{"formula": "RbZn2Sb2", "sg": "Pnma, orthorhombic", "case": "(201) slab", "xc": "r2SCAN", "surface energy per unit area [J m⁻²]": 0.38}
{"formula": "CaNiCuP2", "sg": "I-4m2", "xc": "r2SCAN", "magnetic moment [μ_B/atom]": 0.00}
{"formula": "Ga2Se3", "sg": "Cmc21", "case": "(100) surface", "xc": "r2SCAN+rVV10", "surface energy per unit area [J m⁻²]": 0.51}
{"formula": "YAgSnTe3", "sg": "Imm2", "xc": "HSEsol", "magnetic moment [μ_B/atom]": 0.00}
{"formula": "AgAsS", "sg": "Pnma, orthorhombic", "xc": "HSE06", "magnetic moment [μ_B/atom]": 0.00}
{"formula": "CdTi3Sn2W3O18", "sg": "P-1", "xc": "r2SCAN", "mean atomic volume [Å3/atom]": 12.2}
{"formula": "BaPd2Al2", "sg": "I4/mmm", "xc": "r2SCAN", "compression modulus [GPa]": 43}
{"formula": "VNiB", "sg": "Pnma, orthorhombic", "xc": "r2SCAN", "compression modulus [GPa]": 280}